According to RPBE on r²SCAN geometries, one impact of a neutral 30 eV Ar atom on (0001) graphite surface (incident along the normal, on a line that passes 0.08 Å from C at the top and 1.36 Å from C at the top, slab at 0 K, at the moment of the greatest force on the projectile) (remark: not checked against measurements; one trajectory, not a mean) has a potential energy (relative to the slab at rest and the projectile far away) of 15.80 eV.
According to r²SCAN, one impact of a neutral 8 eV He atom on pristine tungsten (100) surface (incident along the normal, on a line that passes 1.45 Å from W at the top and 1.35 Å from W 1.5 Å below the top, slab at 0 K, at the moment of the greatest force on the projectile) (remark: not checked against measurements; one trajectory, not a mean) has a potential energy (relative to the slab at rest and the projectile far away) of 3.20 eV.
According to RPBE on r²SCAN geometries, one impact of a neutral 50 eV Ar atom on Si(100)-(2×1) surface with all dimers doubly occupied by Cl (one per dimer atom) (incident along the normal, aimed at a point 0.1 Å from the highest atom, which is Cl, on a line that passes 0.10 Å from Cl 1.9 Å above the top and 0.67 Å from Si at the top, slab at 0 K, at the moment of the greatest force on the projectile) (remark: not checked against measurements; one trajectory, not a mean) has a potential energy (relative to the slab at rest and the projectile far away) of 26.50 eV.
At the r²SCAN level, one impact of a neutral 35 eV Ar atom on bare monoclinic HfO2(-111) (incident along the normal, on a line that passes 0.80 Å from O 1.2 Å below the top and 1.59 Å from Hf 1.2 Å below the top, slab at 0 K, at the moment of the greatest force on the projectile) (remark: not checked against measurements; one trajectory, not a mean) shows a potential energy (relative to the slab at rest and the projectile far away) of 16.72 eV.